Calculations on the point defect Zn(Mn) in Mn3CrTa2 (#166) (8.33% Zn doping) with r²SCAN (remark: doubtful) yield a cell parameter a of 4.973 Å, a c of 11.70 Å, a mean distance between the dopant and its 6 nearest neighbours of 2.504 Å and a volumetric strain based on volume per atom of 0.509 %. With r²SCAN, we obtain for the point defect Mn(Si) (site 2 of 4) in 8H-SiC (#186) (3.12% Mn doping) a cell parameter a of 3.082 Å, a c of 20.18 Å, a mean distance between the dopant and its 4 nearest neighbours of 1.961 Å and a volumetric strain based on volume per atom of 0.414 %. With GGA-PBEsol, we obtain for vanadium on the titanium site (site 2 of 3) in In6Ti5 (#12) (substituted fraction x = 1/15) a cell parameter a of 8.470 Å, a cell length b of 13.13 Å, a c of 4.502 Å, a mean distance between the dopant and its 10 nearest neighbours of 2.857 Å and a volumetric strain based on volume per atom of -0.335 %. Calculations on Nb substituting for V (site 2 of 2) in SrTa2V2O11 (Cm) (1 in 4) with HSE yield a cell parameter a of 9.641 Å, a cell length b of 5.541 Å, a c of 9.624 Å, a mean distance between the dopant and its 4 nearest neighbours of 1.833 Å and a volumetric strain based on volume per atom of 1.337 %. With r²SCAN, we obtain for Cu2ZnSiO4 (C2/m) a cell parameter a of 11.36 Å, a cell length b of 2.815 Å and a c of 5.222 Å. With r²SCAN, we obtain for RhKSe2 (#160) a cell parameter a of 3.838 Å and a c of 21.64 Å. Calculations on the point defect Ti(Hf) (site 1 of 3) in Hf5N4 (#166) (substituted fraction x = 1/20) with r²SCAN yield a cell parameter a of 3.180 Å, a c of 39.31 Å, a mean distance between the dopant and its 6 nearest neighbours of 2.242 Å and a volumetric strain based on volume per atom of -0.824 %. With r²SCAN, we obtain for ordered W0.875Mo0.125 (#166) a cell parameter a of 8.957 Å and a c of 10.97 Å. With HSE, we obtain for GaLa3O6 (#36) a cell parameter a of 9.391 Å, a cell length b of 11.81 Å and a c of 5.670 Å. Calculations on ordered In0.5Ga0.5Se0.125Te0.875 (#6) with r²SCAN+D3(BJ) yield a cell parameter a of 7.178 Å, a cell length b of 4.153 Å and a c of 17.42 Å. With r²SCAN, we obtain for V substituting for Nb in Ti3NbGe8 (C222) (1 in 4) a cell parameter a of 8.617 Å, a cell length b of 8.755 Å, a c of 5.026 Å, a mean distance between the dopant and its 10 nearest neighbours of 2.754 Å and a volumetric strain based on volume per atom of -0.650 %. With r²SCAN, we obtain for Al2Ga3InN6 (#25) a cell parameter a of 3.199 Å, a cell length b of 9.678 Å and a c of 4.519 Å. With r²SCAN, we obtain for Pb7STe6 (#2) a cell parameter a of 4.568 Å, a cell length b of 7.907 Å and a c of 13.67 Å. Calculations on the point defect Mn(Fe) (site 6 of 6) in NiPdCo4Fe6 (#99) (16.7% Mn doping) with GGA-PBEsol yield a cell parameter a of 2.780 Å, a c of 17.79 Å, a mean distance between the dopant and its 14 nearest neighbours of 2.604 Å and a volumetric strain based on volume per atom of 0.766 %. With r²SCAN, we obtain for the point defect As(Te) (site 2 of 3) in ordered CdSe0.375Te0.625 (#8) (substituted fraction x = 1/10) a cell parameter a of 8.914 Å, a cell length b of 18.04 Å, a c of 7.801 Å, a mean distance between the dopant and its 4 nearest neighbours of 2.608 Å and a volumetric strain based on volume per atom of -1.477 %. Calculations on the point defect Ga(Al) (site 2 of 2) in Al2InSc3N6 (#6) (substituted fraction x = 1/8) with GGA-PBEsol yield a cell parameter a of 4.454 Å, a cell length b of 4.429 Å, a c of 6.838 Å, a mean distance between the dopant and its 6 nearest neighbours of 2.209 Å and a volumetric strain based on volume per atom of 0.437 %. Calculations on the point defect P(Se) (site 1 of 4) in Pt4HfS2Se8 (#164) (3.12% P doping) with r²SCAN+D3(BJ) yield a cell parameter a of 3.690 Å, a c of 26.94 Å, a mean distance between the dopant and its 3 nearest neighbours of 2.536 Å and a volumetric strain based on volume per atom of -1.569 %. Calculations on MnCu4Te4 (#121) with GGA-PBEsol yield a cell parameter a of 5.833 Å, a c of 11.82 Å, a calculated density of 6.765 g/cc, a mean distance to the closest neighbouring atom of 2.532 Å and a smallest interatomic separation of 2.509 Å. Calculations on the point defect Ni(Ga) (4-fold site) in monoclinic Ga2O3 (substituted fraction x = 1/12) with HSE yield a cell parameter a of 12.29 Å, a cell length b of 3.037 Å, a c of 5.808 Å, a mean distance between the dopant and its 4 nearest neighbours of 1.840 Å and a volumetric strain based on volume per atom of -0.103 %. Calculations on TaScO4 (#4) with r²SCAN yield a cell parameter a of 5.022 Å, a cell length b of 5.069 Å, a c of 5.233 Å, a calculated density of 7.328 g/cc, a mean distance to the closest neighbouring atom of 2.016 Å and a cell angle beta (conventional cell) of 99.50 deg. Calculations on Y2La2O (#123) with GGA-PBEsol yield a cell parameter a of 5.242 Å and a c of 4.626 Å. With r²SCAN, we obtain for the point defect Nb(Sn) in SnGa2MgN4 (#121) (substituted fraction x = 1/4) a cell parameter a of 4.658 Å, a c of 9.337 Å, a mean distance between the dopant and its 4 nearest neighbours of 1.967 Å and a volumetric strain based on volume per atom of 0.452 %. Calculations on the point defect Sb(As) in scheelite-type LaAsO4 (substituted fraction x = 1/10) with HSE yield a cell parameter a of 5.209 Å, a c of 11.85 Å, a mean distance between the dopant and its 4 nearest neighbours of 1.873 Å and a volumetric strain based on volume per atom of 0.915 %. Calculations on the point defect Co(Fe) in NiFe2W (#123) (substituted fraction x = 1/16) with r²SCAN (remark: doubtful) yield a cell parameter a of 3.609 Å, a c of 3.645 Å, a mean distance between the dopant and its 12 nearest neighbours of 2.561 Å and a volumetric strain based on volume per atom of 0.114 %.